{"formula": "H2O on a free-standing WSe2 monolayer", "case": "not dissociated, surface concentration 0.66E14 cm-2", "xc": "r²SCAN+rVV10", "shortest non-bonded adsorbate H to surface Se distance [Å]": 2.91, "largest adsorption-induced change in O-H bond length [Å]": 0.002}